ωB97M-V//ωB97X-D3(BJ) run on electron-attachment-induced fragmentation of vapor-phase WO₂(NH₂) into WO(NH₂)⁻ and neutral O (remark: not checked against measurements; a ground state's spin is unsure) finished: 0 K thermochemical threshold energy = 6.05 eV
CCSD(T)//ωB97X-D3(BJ) run on gas-phase ion-pair formation e⁻ + NbMe → Nb⁺ + CH3⁻ + e⁻ (remark: not checked against measurements; an atom's spin-orbit lowering may be too small) finished: 0 K thermochemical threshold energy = 9.24 eV
ωB97M-V//ωB97X-D3(BJ) run on electron-attachment-induced fragmentation of vapor-phase BCl₂Br into BCl₂⁻ and neutral Br (remark: not checked against measurements) finished: 0 K thermochemical threshold energy = 2.85 eV
PBE0-D3(BJ)//ωB97X-D3(BJ) run on gas-phase dissociative electron attachment e⁻ + Sn(nBu)Cl2 → Sn(nBu)Cl + Cl⁻ (remark: not checked against measurements) finished: 0 K thermochemical threshold energy = -0.89 eV
ωB97M-V//ωB97X-D3(BJ) run on gas-phase ion-pair formation e⁻ + SnMe2Br2 → SnMeBr2⁻ + CH3⁺ + e⁻ (remark: not checked against measurements) finished: 0 K thermochemical threshold energy = 9.42 eV
B2GP-PLYP-D3(BJ)//ωB97X-D3(BJ) run on dissociative electron attachment to gas-phase TeO(OH) forming OH⁻ and TeO (remark: not checked against measurements) finished: 0 K thermochemical threshold energy = 0.91 eV
B2GP-PLYP-D3(BJ)//ωB97X-D3(BJ) run on the gas-phase dissociative ionization e⁻ + SiCl3(NEt2) → SiCl2(NEt2)⁺ + Cl + 2 e⁻ (remark: not checked against measurements) finished: 0 K thermochemical threshold energy = 11.12 eV
CCSD(T)//ωB97X-D3(BJ) run on gas-phase ion-pair formation e⁻ + PHEt → PEt⁺ + H⁻ + e⁻ (remark: not checked against measurements) finished: 0 K thermochemical threshold energy = 10.66 eV
ωB97M-V//ωB97X-D3(BJ) run on dissociative electron attachment to gas-phase Ru(CO)₄(N₂) producing Ru(CO)₄⁻ and N₂ (remark: not checked against measurements) finished: 0 K thermochemical threshold energy = -1.40 eV
r2SCAN-D4//ωB97X-D3(BJ) run on electron ionization of gaseous Ir(CO)₃ with neutral loss of Ir(CO)₂ to leave CO⁺ and 2 free electrons (remark: not checked against measurements) finished: 0 K thermochemical threshold energy = 15.65 eV
r2SCAN-D4//ωB97X-D3(BJ) run on the gas-phase dissociative ionization e⁻ + ZnEt(NH2) → ZnEt⁺ + NH2 + 2 e⁻ (remark: not checked against measurements) finished: 0 K thermochemical threshold energy = 10.48 eV
ωB97M-V//ωB97X-D3(BJ) run on F⁻ production by DEA to gas-phase Ta(CF₃)F₄ with Ta(CF₃)F₃ as the neutral fragment (remark: not checked against measurements) finished: 0 K thermochemical threshold energy = 2.61 eV
B2GP-PLYP-D3(BJ)//ωB97X-D3(BJ) run on the gas-phase dissociative electron attachment e⁻ + Hf(tBu)Cl3 → HfCl3⁻ + tBu (remark: not checked against measurements) finished: 0 K thermochemical threshold energy = 1.74 eV
PBE0-D3(BJ)//ωB97X-D3(BJ) run on gas-phase dissociative ionization e⁻ + SiMe3(NMe2) → SiMe2(NMe2) + CH3⁺ + 2 e⁻ (remark: not checked against measurements) finished: 0 K thermochemical threshold energy = 13.69 eV
PBE0-D3(BJ)//ωB97X-D3(BJ) run on formation of the Ga(NH₂)₂⁺/Cl⁻ ion pair in electron collisions with free GaCl(NH₂)₂ molecules (remark: not checked against measurements) finished: 0 K thermochemical threshold energy = 7.61 eV
B2GP-PLYP-D3(BJ)//ωB97X-D3(BJ) run on gas-phase dissociative electron attachment e⁻ + AlMe2(hfac) → AlMe(hfac) + CH3⁻, hfac: hexafluoroacetylacetonato (remark: not checked against measurements) finished: 0 K thermochemical threshold energy = 2.65 eV